Simulation summary

According to SOGGA, As$_2$BaIrRu (I-4m2) has a density of states within about 0.4 eV of the Fermi level of 0.450 states/eV per atom.

At the rev-vdW-DF2 level, the point defect $\mathrm{Ni_{Si}}$ in 1T-SiTe$_2$ (on 1 of 9 sublattice sites) (remark: doubtful) shows a density of states within about 0.4 eV of the Fermi level of 0.408 states/eV per atom.

According to OFR2, the point defect $\mathrm{Fe_{V}}$ (site 4 of 4) in RuV$_{15}$ (Pm-3m) (on 1 of 30 sublattice sites) has a density of states within about 0.4 eV of the Fermi level of 1.366 states/eV per atom.

At the DFT (PBEsol) level, CoNi5 (Cmmm) shows a density of states within about 0.4 eV of the Fermi level of 1.339 states/eV per atom, a spin polarisation near the Fermi level of -69.42 % and a largest spin moment on one atom of 1.766 μB.

At the HISS level, the point defect $\mathrm{Cl_{Se}}$ (site 2 of 5) in Se$_{10}$Sn$_4$Ta (P-3m1) (on 1 of 30 sublattice sites) shows a density of states within about 0.4 eV of the Fermi level of 0.231 states/eV per atom.

According to DFT (LDA), the point defect $\mathrm{Nb_{i}}^{0}$ in CNb$_2$Se$_2$ (P-3m1) (35 atoms per supercell) has a density of states within about 0.4 eV of the Fermi level of 0.438 states/eV per atom.

According to BEEF-vdW, LaTi2Rh2 (I4/mmm) has a density of states within about 0.4 eV of the Fermi level of 0.945 states/eV per atom.

According to sX-LDA, AuPd$_3$Sb$_6$Sn$_2$ (R-3) has a density of states within about 0.4 eV of the Fermi level of 0.415 states/eV per atom.

At the r²SCAN+rVV10 level, the point defect $\mathrm{Mn_{Mo}}$ in Al$_5$Mo (P6$_3$22) (25% Mn substitution) shows a density of states within about 0.4 eV of the Fermi level of 0.217 states/eV per atom.

According to BEEF-vdW, S$_6$Sc$_5$Y (C2/m) has a density of states within about 0.4 eV of the Fermi level of 0.565 states/eV per atom.

According to DFT (r2SCAN), a neutral Pd vacancy (site 3 of 4) in ScCr2Pd9 (P4/mmm) (48-atom cell) (remark: not the ground state) has a density of states within about 0.4 eV of the Fermi level of 0.974 states/eV per atom, a spin polarisation near the Fermi level of 36.40 % and a largest spin moment on one atom of 3.523 μB.

At the GAM level, the point defect $\mathrm{Hf_{Nb}}$ in ordered Ta$_{0.5}$Nb$_{0.5}$C (P4/nmm) (on 1 of 8 sublattice sites) shows a density of states within about 0.4 eV of the Fermi level of 0.327 states/eV per atom.

At the DFT (r2SCAN) level, the point defect $\mathrm{Mo_{Cr}}$ in Ag$_2$CrPd$_9$ (P4/mmm) (on 1 of 4 sublattice sites) (remark: not the ground state) shows a density of states within about 0.4 eV of the Fermi level of 0.972 states/eV per atom, a spin polarisation near the Fermi level of 15.89 % and a largest spin moment on one atom of 3.330 μB.

According to DFT (PBEsol), the point defect $\mathrm{Fe_{Ni}}$ (9-fold site) in Mg$_3$Ni$_4$Ti (P4/mmm) (on 1 of 16 sublattice sites) has a density of states within about 0.4 eV of the Fermi level of 0.589 states/eV per atom.

According to hybrid DFT (HSE06), the point defect $\mathrm{V_{W}}^{0}$ (site 1 of 3) in ordered W$_{0.875}$Mo$_{0.125}$ (R-3m) (32 atoms per supercell) has a density of states within about 0.4 eV of the Fermi level of 0.360 states/eV per atom.

According to vdW-DF-C09, Mo$_2$N$_3$Ta (P-31m) has a density of states within about 0.4 eV of the Fermi level of 0.420 states/eV per atom.